First-principles data

At the r²SCAN+rVV10 level, C<sub>2</sub>H<sub>4</sub>* on bixbyite Y<sub>2</sub>O<sub>3</sub>(111) fluorinated with 3.1 bridging F per nm² (intact molecule, surface coverage 0.52 nm^-2) shows a shortest interfacial C-Y bond, adsorbate C to substrate Y of 3.05 Å, a largest Δr(C–C) upon adsorption of 0.006 Å and a largest C-H bond length change, adsorbed minus free molecule of 0.005 Å.